{"formula": "VTi₂WC₄(112̄0)", "sg": "No. 160", "case": "4.5 Å film", "xc": "GGA-PBEsol", "specific surface energy [J m-2]": 3.60}
{"formula": "Ag₈Cr(001)", "sg": "No. 139", "case": "8.1 Å film", "xc": "GGA-PBEsol", "specific surface energy [J m-2]": 1.20}
{"formula": "Ti2Ta2Zn", "sg": "Fmmm", "case": "(100) surface, 6.9 Å film", "xc": "r2SCAN+SOC", "specific surface energy [J m-2]": 2.21}
{"formula": "AgZr₂Sc₂(110)", "sg": "No. 139", "case": "9.0 Å film", "xc": "GGA-PBEsol", "specific surface energy [J m-2]": 1.41}